Calculated properties

amorphous Si₀.₆₅Al₀.₃B₀.₀₅OxNy (N/(N+O) = 0.56) by r²SCAN+rVV10 (remark: a learned potential made the glass) => longitudinal sound velocity 8.86 km/s, S-wave velocity 5.04 km/s
amorphous Si53Al24B18Zr5 oxynitride with 22% N by r²SCAN+rVV10 (remark: a learned potential made the glass) => longitudinal sound velocity 6.40 km/s, S-wave velocity 3.75 km/s
amorphous Si₀.₇₆Sr₀.₁₄Al₀.₀₅B₀.₀₅O₁.₈₁ by r²SCAN+rVV10 (remark: a learned potential made the glass) => longitudinal sound velocity 5.15 km/s, S-wave velocity 3.01 km/s
amorphous Si₀.₅₆Al₀.₂₄B₀.₂OxNy (N/(N+O) = 0.49) by r²SCAN+rVV10 (remark: a learned potential made the glass) => longitudinal sound velocity 7.91 km/s, S-wave velocity 4.55 km/s
amorphous Si84B16 oxynitride with 74% N by r²SCAN+rVV10 (remark: a learned potential made the glass) => longitudinal sound velocity 9.07 km/s, S-wave velocity 5.20 km/s
amorphous B₀.₆₉Si₀.₂₃Ca₀.₀₈O₁.₅₇₅ by r²SCAN+rVV10 (remark: a learned potential made the glass) => longitudinal sound velocity 4.63 km/s, S-wave velocity 2.62 km/s
amorphous Si₀.₄₇Na₀.₂₈B₀.₂₅O₁.₄₅₅ by r²SCAN+rVV10 (remark: a learned potential made the glass) => longitudinal sound velocity 5.15 km/s, S-wave velocity 2.99 km/s
melt-quenched amorphous 25.9Al₂O₃·18B₂O₃·31.7SiO₂·24.5GeO₂ by r²SCAN+rVV10 (remark: a learned potential made the glass) => longitudinal sound velocity 5.28 km/s, S-wave velocity 2.97 km/s